{"compound": "TaZr2C2N", "space_group": "I4/mmm, No. 139", "system": "(001) surface plane, 13.7 Å film", "method": "PET-MAD-S 1.6 (machine-learned potential)", "surface energy per unit area [J m-2]": 1.87}
{"compound": "cesium lutetium sulfide CsLuS2", "space_group": "P6_3/mmc, No. 194", "system": "(11-20) surface plane, 3.9 Å film", "method": "PET-OMAD-S (machine-learned potential)", "surface energy per unit area [J m-2]": 0.29}
{"compound": "HfIn intermetallic", "space_group": "Pnma, No. 62", "system": "(010) surface plane, 4.1 Å film", "method": "DFT (PBEsol)", "surface energy per unit area [J m-2]": 1.39}
{"compound": "tantalum vanadium nitride TaVN2", "space_group": "P-6m2, No. 187", "system": "(11-20) surface plane, 4.3 Å film", "method": "DFT (PBEsol)", "remark": "doubtful: it includes the strain energy of another functional's geometry", "surface energy per unit area [J m-2]": 3.47}
{"compound": "vanadium tin hydride VSnH", "space_group": "P-6m2, No. 187", "system": "(11-20) surface plane, 6.5 Å film", "method": "DFT (PBEsol)", "surface energy per unit area [J m-2]": 1.39}
{"compound": "cobalt tungsten phosphide CoWP", "space_group": "Pnma, No. 62", "system": "(001) surface plane, 6.7 Å film", "method": "r2SCAN+rVV10", "remark": "doubtful: it includes the strain energy of another functional's geometry", "surface energy per unit area [J m-2]": 2.93}
{"compound": "L10 GaTi", "space_group": "P4/mmm, No. 123", "system": "(101) surface plane, 9.1 Å film", "method": "SCAN", "remark": "doubtful: it includes the strain energy of another functional's geometry", "surface energy per unit area [J m-2]": 1.79}
{"compound": "ordered Sn0.5Ge0.5N", "space_group": "Ima2, No. 46", "system": "(010) surface plane, 7.8 Å film", "method": "DFT (PBEsol)", "remark": "doubtful: it includes the strain energy of another functional's geometry", "surface energy per unit area [J m-2]": 1.12}